[rMS-RPBEl] Sn2GeSi [Pmm2], -0.75% uniaxial strain along [010]: average DOS within approximately ±0.2 eV of the Fermi level = 0.043 states/eV per atom, E_strain = 0.584 meV atom⁻¹, uniaxial stress (tension positive) = -0.805 GPa
[r2SCAN+rVV10] CuPdTi2 [P4/mmm, #123], lattice fixed to that of Sc2PdCu: average DOS within approximately ±0.2 eV of the Fermi level = 1.038 states/eV per atom, average v_F = 2.970 10⁵ m/s, spin polarization near the Fermi level = 25.39 %, largest atomic spin magnetic moment = 0.757 μB
[optB88-vdW] In2Pd [I4/mcm, #140], (100) in-plane biaxial strain of +1.6%: average DOS within approximately ±0.2 eV of the Fermi level = 0.387 states/eV per atom
[HSE06] ordered Mg0.5Zn0.5La [Fm-3m, #225]: average DOS within approximately ±0.2 eV of the Fermi level = 0.811 states/eV per atom, average v_F = 3.919 10⁵ m/s, modulus of rigidity (Hill average) = 22.44 GPa, VRH Young's modulus = 56.59 GPa, elastic stiffness constant C11 = 54.77 GPa, elastic stiffness constant C12 = 31.78 GPa
[PBEsol] PtPd3Ge2Si2 [Amm2], on the lattice of PtNi3Ge2Si2: average DOS within approximately ±0.2 eV of the Fermi level = 0.204 states/eV per atom
[HSE12s] CuGaMgRh [F-43m, #216]: average DOS within approximately ±0.2 eV of the Fermi level = 0.347 states/eV per atom, average v_F = 9.303 10⁵ m/s, modulus of rigidity (Hill average) = 38.50 GPa, VRH Young's modulus = 105.0 GPa, elastic stiffness constant C11 = 145.5 GPa, elastic stiffness constant C12 = 119.8 GPa
[r2SCAN+rVV10] Al4CuRu [R-3m, #166]: average DOS within approximately ±0.2 eV of the Fermi level = 0.353 states/eV per atom
[MS-PBEl] 1T-silicon ditelluride, (0001) plane strained biaxially by +2.4%, remaining dimensions unchanged: average DOS within approximately ±0.2 eV of the Fermi level = 0.465 states/eV per atom, average v_F = 4.251 10⁵ m/s
[PBEsol+SOC] Al4Ir [R-3m, #166]: average DOS within approximately ±0.2 eV of the Fermi level = 0.423 states/eV per atom
[LDA] CSi4Sn [Imm2, #44]: average DOS within approximately ±0.2 eV of the Fermi level = 0.241 states/eV per atom
[OFR2] Al2RhTi [P4mm, #99], lattice fixed to that of TiAgAl2: average DOS within approximately ±0.2 eV of the Fermi level = 0.662 states/eV per atom, average v_F = 2.890 10⁵ m/s
[PBEsol] ordered Ba2Zn0.5Cd0.5 [Cmmm, #65], (001) plane strained biaxially by -4.5%, remaining dimensions unchanged: average DOS within approximately ±0.2 eV of the Fermi level = 1.061 states/eV per atom, E_strain = 21.96 meV atom⁻¹, average in-plane stress (σ_xx + σ_yy)/2 (tensile > 0) = -2.049 GPa
[PBEsol] CuTe4Zn3 [P-43m, #215], (110) plane strained biaxially by +2%, remaining dimensions unchanged: average DOS within approximately ±0.2 eV of the Fermi level = 0.502 states/eV per atom, E_strain = 7.491 meV atom⁻¹, average in-plane stress (σ_xx + σ_yy)/2 (tensile > 0) = 2.142 GPa
[PBEsol] Zr4IrCu [Cmmm]: average DOS within approximately ±0.2 eV of the Fermi level = 0.522 states/eV per atom, modulus of rigidity (Hill average) = 57.74 GPa, VRH Young's modulus = 152.6 GPa, Poisson's ratio (Voigt–Reuss–Hill average) = 0.322, longitudinal sound speed in the polycrystalline material = 4.898 km/s, transverse wave speed c_T in a polycrystalline solid = 2.511 km/s
[LDA] C3HfZr2 [Immm, #71]: average DOS within approximately ±0.2 eV of the Fermi level = 0.152 states/eV per atom
[r2SCAN] Y3RhZn2 [P4/mmm]: average DOS within approximately ±0.2 eV of the Fermi level = 0.636 states/eV per atom
[AM05] Ag2SrZn3 [P6/mmm, #191]: average DOS within approximately ±0.2 eV of the Fermi level = 0.481 states/eV per atom
[BEEF-vdW] CGe2Sn [R3m, #160], pressure: 4 GPa: average DOS within approximately ±0.2 eV of the Fermi level = 0.064 states/eV per atom
[PBEsol] AlAsLaP [P-4m2, #115], lattice fixed to that of InAlPAs: average DOS within approximately ±0.2 eV of the Fermi level = 0.160 states/eV per atom
[PBEsol] HfNbCr4 [F-43m], +1.5% biaxial strain in the (110) plane: average DOS within approximately ±0.2 eV of the Fermi level = 0.648 states/eV per atom, E_strain = 6.467 meV atom⁻¹, average in-plane stress (σ_xx + σ_yy)/2 (tensile > 0) = 4.813 GPa
[r2SCAN+SOC] AsCNbTi [P6_3mc, #186]: average DOS within approximately ±0.2 eV of the Fermi level = 0.223 states/eV per atom
[sX-LDA] IrRuScZr [F-43m, #216]: average DOS within approximately ±0.2 eV of the Fermi level = 0.217 states/eV per atom
[optB88-vdW] VPd3Se4 [P-43m]: average DOS within approximately ±0.2 eV of the Fermi level = 1.154 states/eV per atom, elastic stiffness constant C11 = 34.89 GPa, elastic stiffness constant C12 = 19.07 GPa, elastic stiffness constant C44 = -8.04 GPa
[vdW-DF-cx] Ag2Ge2LaSr [P-3m1, #164] (remark: doubtful: it relaxed to a cell whose proportions differ from the given one's by over 8%): average DOS within approximately ±0.2 eV of the Fermi level = 0.567 states/eV per atom